At the HSE06+rVV10 on r2SCAN+rVV10 geometries level, single Cd adatom on a free-standing pristine GaS monolayer (landing site, 64 atoms in the sheet supercell) shows a highest filled level relative to the vacuum (on the atom's side) of -5.78 eV and a lowest empty level relative to the vacuum (on the atom's side) of -3.65 eV.
At the HSE06+rVV10 on r2SCAN+rVV10 geometries level, one Ta atom on free-standing monolayer h-BN with a single B vacancy, at 2% biaxial tension (where it lands, in a periodic sheet of 71 atoms) shows a highest filled level relative to the vacuum (on the atom's side) of -3.76 eV and a lowest empty level relative to the vacuum (on the atom's side) of -2.11 eV.